Calculated properties

Crystal & Symmetry & Theory & Result \\
\hline
LiNaCs2Te2 & P-4m2 & DSH & computed band gap 3.81 eV \\
ordered MgSe0.25Te0.75 & I-42m & HISS+SOC & mean atomic volume 31.6 Å³/atom \\